{"formula": "CrMnV₃", "sg": "Cmcm", "case": "(001) surface, 8.1 Å thick layer", "xc": "r²SCAN-L", "calculated band gap [eV]": 0.00}
{"formula": "Zn2SSe", "sg": "Pmc21", "case": "neutral Cu interstitial, 32-atom cell, from the pure elements", "xc": "DFT-HSE06", "remark": "doubtful: it includes the strain energy of another functional's geometry", "formation energy [eV]": 3.11}
{"formula": "Ag2In3", "sg": "C2/m", "case": "(100) surface, 13.5 Å film", "xc": "rev-vdW-DF2", "remark": "doubtful: it includes the strain energy of another functional's geometry", "surface energy [J/m2]": 0.56}
{"formula": "Co₇V₃", "sg": "C2/m", "case": "(100) surface, 18.6 Å thick layer", "xc": "DFT (LDA)", "remark": "doubtful: the cells may be in different spin or electronic states, so their differences needn't come from the stated change", "density of states within about 0.2 eV of the Fermi level [states/eV per atom]": 1.044}
{"formula": "AlIn₃Sb₄", "sg": "P3m1", "case": "(11-20) surface, 6.8 Å thick layer", "xc": "DFT-HSE06", "mean distance to the nearest neighbour [Å]": 2.756, "distance between the film's outermost nuclei [Å]": 5.156, "shortest distance between two atoms [Å]": 2.633}
{"formula": "MoS₈Ta₂Zr", "sg": "Pmm2", "case": "neutral vacant S site (Va_{S}) (next to 2 Mo and 1 Ta), 24-atom supercell", "xc": "DFT-PBEsol", "density of states within about 0.4 eV of the Fermi level [states/eV per atom]": 0.468, "net spin moment of the cell [μB]": 0.001, "largest spin moment on one atom [μB]": 0.001}
{"formula": "AlRu₃Ta₂", "sg": "P4/mmm", "case": "(110) surface, 8.8 Å thick layer", "xc": "DFT-r2SCAN", "work function [eV]": 4.66}
{"formula": "Ga₂Mg₆Mn", "case": "(10-10) slab, approximately 14 Å thick, indexed in the ordered unit cell, with Sn on the outermost Ga sites", "xc": "HSE12s", "calculated band gap [eV]": 0.00}
{"formula": "AgAu₄Sr₂Zn₃", "sg": "P-4m2", "case": "neutral vacant Au site (Va_{Au}) (site 3 of 3), 30-atom cell, μ_i = μ_i(pure element)", "xc": "r²SCAN+SOC", "remark": "doubtful: it includes the strain energy of another functional's geometry", "formation energy [eV]": 1.08}
{"formula": "TaS2", "sg": "R-3m", "case": "Pt substituting for Ta, 1 in 8", "xc": "r²SCAN+rVV10", "substitution energy [eV]": 3.17}
{"formula": "VB (vanadium monoboride)", "sg": "I4₁/amd", "xc": "HSE12s", "calculated band gap [eV]": 0.00, "measured": "VB (Cmcm): band gap 0 eV (metallic, no gap)"}
{"formula": "zircon-type holmium arsenate", "xc": "MS1", "net magnetic moment [μB/atom]": 0.67}